Computed values

According to r2SCAN+rVV10, the band of the O-H stretch of OH bonded to In (2 modes per cell) at the reacting site before the step In-O-H* + HfCl4 → In-O-HfCl3* + HCl (earlier: InMe3 binds at O-H and loses Me as CH4, then H2O replaces the grafted group's Me with OH, releasing CH4 (twice)) on α-cristobalite SiO2(101) surface with 4.9 single silanol groups per nm² (slab model with a cell area of 1.6 nm²) (remark: such values missed their lab check in r2SCAN+rVV10) has an intensity-weighted band center in the harmonic approximation of 3808 cm-1, an anharmonic wavenumber ν̃_anh (Morse approximation) of 3623 cm-1 and a harmonic wavenumber after deuteration (H → D) of 2773 cm-1.